Computed values

Task: estimate the r2SCAN+rVV10 result for HgAs2 (C2/m).
Answer: area-normalized exfoliation energy 25.7 meV Å⁻², exfoliation energy E_exf 169 meV/atom and E_exf (lower-energy stacking) 31.6 meV Å⁻²

Q: What does DFT (r2SCAN) give for a neutral oxygen monovacancy (V(O)) in Ta₃LaO₉ (P2₁/m) (site 2e at 0.08 0.25 0.99, O-rich)?
A: The E_f (unrelaxed) is 7.02 eV.

Task: estimate the DFT (r2SCAN) result for a vacancy–carbon defect pair (V(O)–C(Al)) in alpha-aluminum(III) oxide (remark: C_Al–v_O(+3) may not be converged; C_Al–v_O can rearrange into a lower defect).
Answer: metastable (+3/+2) triple donor level above the valence band 2.51 eV

Q: What does DFT (r2SCAN) give for the (101) surface of Ni₄Ti₂HfSb₄ (I4̄2m) (a half-occupied layer of Sb termination above Ni)?
A: The average surface formation energy is 1.59 J m⁻², the filled surface-state position with respect to the VB maximum is 0.30 eV, the depth of empty surface states below the conduction band minimum is 0.37 eV and the average tensile surface stress (τ11 + τ22)/2 is 1.2 N/m.